compound; symmetry; system; theory; result
Ti₂CN; No. 123; +3% isotropic strain within the (001) plane; DFT (PBEsol); average volume per atom 10 Å3/atom
Ni₄AgCuSn₂; No. 6; -; PET-OMat-S (machine-learned potential); min. optical phonon freq. at Γ (imag. as negative) 56.62 cm^-1
CoNiSi₄; No. 166; -1.6% isotropic strain within the (0001) plane; DFT-LDA; density of electronic states g(E) within roughly 0.4 eV on either side of the Fermi level 0.193 states/eV per atom
TiNb₅; No. 10; cell parameters taken from ZrNb₅; r2SCAN meta-GGA; density of electronic states g(E) within roughly 0.2 eV on either side of the Fermi level 1.543 states/eV per atom
LaPt₂Si₂; No. 129; +1.2% shear, axes [001] and [110]; PET-MAD-S 1.6 (machine-learned potential); "strain energy Es 0.530 meV atom⁻¹; shear stress 0.756 GPa"
MoReS4; Pm; +0.5% uniaxial strain along [100]; r²SCAN+D3(BJ); average volume per atom 18 Å3/atom
ordered AlAs₀.₅Sb₀.₅; No. 156; -; PBEsol+D3; min. optical phonon freq. at Γ (imag. as negative) 53.40 cm^-1
ordered Hf₀.₅Zr₀.₅O₂; No. 65; -; DFT-LDA; ΔE relative to I4̄m2 11.01 meV atom⁻¹